Simulation summary

crystal; symmetry; system; method; remark; result
WC-type ruthenium monoboride; -; N_{B}, with 12.5% nitrogen; rSCAN; -; average DOS within approximately ±0.4 eV of the Fermi level 0.312 states/eV per atom
V-Ru compound VRu3; Pm-3m; (111) face, 6.5 Å thin film; HSE06; -; average DOS within approximately ±0.2 eV of the Fermi level 0.870 states/eV per atom
potassium gallium chromium oxide KGaCr2O8; C2/m; V_{Cr}⁰, supercell of 36 atoms; GGA-PBEsol; -; calculated occupied-unoccupied gap 0.387 eV
Ni-Cu-Al compound Ni3Cu3Al2; R3m; V_{Al}⁰ (8-fold site), supercell of 32 atoms; r2SCAN+rVV10; -; average DOS within approximately ±0.4 eV of the Fermi level 0.559 states/eV per atom
YPtZnAl2; I4mm; neutral H interstitial, 25-atom cell; r²SCAN; -; maximum change in position of a host atom 0.206 angstrom
La-Ag-Bi compound La2AgBi; P4/mmm; Cu_{Ag}, on 1 of 8 sublattice sites; GGA-PBEsol; -; average DOS within approximately ±0.4 eV of the Fermi level 0.878 states/eV per atom
Sn2S3 (tin sesquisulfide); -; V_{Sn}⁰ (6-fold site) in a sheet, supercell of 30 atoms, under sulfur-rich conditions; TPSS; doubtful: it includes the strain energy of another functional's geometry; ΔE_f 1.5 eV
Mg-Zr-Pd compound MgZrPd2; Fm-3m; (110) face, 11.4 Å thin film; LDA; doubtful: it includes the strain energy of another functional's geometry; surface energy γ 1.6 J/m^2